First-principles data

| formula | system | theory | lattice thermal conductivity within one 100 nm grain (a) [W/(m K)] | lattice thermal conductivity within one 100 nm grain (b) [W/(m K)] | lattice thermal conductivity within one 100 nm grain (c) [W/(m K)] |
|---|---|---|---|---|---|
| CaMgSi₂O₆ diopside | T = 600 K | DFT-r2SCAN | 3.0 | 2.7 | 5.2 |